At the PBEsol on HSE06 geometries level, the Mg_Ga–Mn_Ga center in hexagonal GaN (charge +1, spin 1, about Cs symmetry, nucleus: Mn with 4 N at 1.76 to 1.82 Å, part of the defect and with the most spin) (remark: not checked against measurements) shows a quadrupole coupling eQVzz/h of ⁵⁵Mn of 7.57 MHz.